First-principles data

* C6H6-precovered Mo(110) (1.7 C6H6 per nm²) with adsorbed CH2OH, 1.75 nm² surface supercell: RPBE//rev-vdW-DF2 (remark: the same calculation in rev-vdW-DF2 missed its lab check on clean surfaces; the clean surface's cell may differ in width) adsorption energy penalty vs. the clean surface (positive = weaker binding) 0.22 eV
* CH3OH adsorbed on the (10-15) face of ruthenium with an existing adlayer of 1.8 acac/nm², 1.69 nm² cell, acac: acetylacetonate: r2SCAN+rVV10//rev-vdW-DF2 (remark: the same calculation in rev-vdW-DF2 missed its lab check on clean surfaces; the clean surface's cell may differ in width) adsorption energy penalty vs. the clean surface (positive = weaker binding) -0.51 eV